Mg2Zn3Se4Te [Imm2]
functional: DFT (PBEsol)
remark: without LO-TO splitting
highest Γ-point phonon frequency: 328 1/cm

PrTeF [P4/nmm, no. 129]
functional: DFT (PBEsol)
cell volume per atom: 21.6 Å3/atom

ScInN2 [P-4m2], +1.5% uniaxial strain along [001]
functional: sX-LDA
calculated band gap: 1.83 eV

Sr₂OPo [P4/nmm, no. 129]
functional: HSE06 hybrid DFT
cell volume per atom: 28.2 Å3/atom